Computed values

A Zn atom (bonded to 4 O; 2.97 Å from the defect) at interstitial H (charge -1; as H on metal; nearest metals Zn at 1.7 Å, In at 1.9 Å, Zn at 2.8 Å, Zn at 3.0 Å and Zn at 3.4 Å) in amorphous In-Zn oxide (In:Zn = 2:1) was studied in HSE06 on r2SCAN geometries (remark: such values missed their lab check; a learned potential made the glass; usually not the lowest form at this charge; includes a lasting rearrangement of the glass), where its nuclear quadrupole coupling constant C_Q of ⁶⁷Zn equals 21.9 MHz.